When an Au (111)/BAs (111)B Schottky contact, fit 2 is calculated with r²SCAN+rVV10 with HSE06 band edges (remark: this method failed a lab check: a barrier's change between two metals on one substrate), the electron barrier height is 1.54 eV and the hole barrier height is 0.217 eV.
We ran r²SCAN+rVV10 with HSE06 band edges on a Pd₃Te₂ (010)/SrTiO₃ (100) Schottky contact (remark: this method failed a lab check: a barrier's change between two metals on one substrate) and found that its electron barrier height is 1.19 eV and its hole barrier height is 2.14 eV.
We ran r²SCAN+rVV10 with HSE06 band edges on ZrS₃ monolayer supported on ZrSiTe (remark: this method failed a lab check: a barrier's change between two contacts, against spectra) and found that its electron barrier height is 0.291 eV and its hole barrier height is 1.73 eV.
When the WSi₂/Cd₂SeTe (110) metal-semiconductor junction is calculated with r²SCAN with HSE06 band edges (remark: this method failed a lab check: a barrier's change between two contacts on one III–V crystal; this method failed a lab check: a barrier's change between two nitrides or other such compounds on Si or Ge), the electron barrier height is 0.00148 eV and the hole barrier height is 1.10 eV.